{"formula": "La2IrPt3Al4", "sg": "P-4m2", "xc": "r²SCAN", "La 5d partial density of states at the Fermi level per eV per La atom": 1.05, "La 4f partial density of states at the Fermi level per eV per La atom": 0.12, "Ir 5d partial density of states at the Fermi level per eV per Ir atom": 0.33, "Pt 5d partial density of states at the Fermi level per eV per Pt atom": 0.25, "Al 3p partial density of states at the Fermi level per eV per Al atom": 0.65}
{"formula": "orthorhombic CaNi₆Zn₆ intermetallic", "sg": "Immm, no. 71", "xc": "r²SCAN", "Ca 3d partial density of states at the Fermi level per eV per Ca atom": 0.33, "Ni 3d partial density of states at the Fermi level per eV per Ni atom": 0.65, "Zn 3d partial density of states at the Fermi level per eV per Zn atom": 0.012}
{"formula": "tetragonal yttrium copper silicide (YCu₂Si₂)", "sg": "I4/mmm, no. 139", "xc": "r²SCAN", "Y 4d partial density of states at the Fermi level per eV per Y atom": 0.38, "Cu 3d partial density of states at the Fermi level per eV per Cu atom": 0.082, "Si 3p partial density of states at the Fermi level per eV per Si atom": 0.23}
{"formula": "orthorhombic Sr₂Rh₃ intermetallic", "sg": "Cmce, no. 64", "xc": "r²SCAN", "Sr 4d partial density of states at the Fermi level per eV per Sr atom": 0.15, "Rh 4d partial density of states at the Fermi level per eV per Rh atom": 0.88}